Computed values

mTASK gives m-hafnia (+1.12% shear strain between [001] and [010]) a computed band gap of 5.71 eV. Experiment gives unstrained HfO2 (monoclinic, P21/c) a band gap of 6.0 eV (approximate). LDA predicts that trigonal Cu2MgSi2Sr [P-3m1] has a volume of 17.3 Å³/atom. LDA gives cubic ordered ZnS0.25Se0.75 [P-43m] a computed band gap of 1.45 eV. PBEsol predicts that Sc2PdCuAl4 [Amm2] has a computed band gap of 0.00 eV. PBEsol gives rhombohedral PbS2Sn [R-3m] (+1% biaxial strain in the (0001) plane) a volume of 24.9 Å³/atom. r2SCAN predicts that Cd5STe4 [Imm2] (remark: doubtful) has a static dielectric constant of 10.7. PBE0-1/3 predicts that trigonal GeSi4Sn [P3m1] (at 4 GPa) has a computed smallest direct gap of 2.124 eV. HSE06 predicts that tetragonal Br4I2K2LiSc [I4/m] has a computed band gap of 4.12 eV. r2SCAN gives tetragonal AsOYZn [P4/nmm] a volume of 17.2 Å³/atom. HSE06 predicts that NbCu4 [I4/m] (remark: without LO-TO splitting) has a highest zone-center phonon of 238 cm-1. PET-OMat-S+D3(BJ) (machine-learned potential) predicts that orthorhombic MgSSeZn [Pna2_1] has a formation energy of -1.06 eV/atom. SevenNet-l3i5 (machine-learned potential) predicts that tetragonal B2NP [I-42d] has a lowest optical phonon at the zone centre (negative if imaginary) of 386.1 cm⁻¹.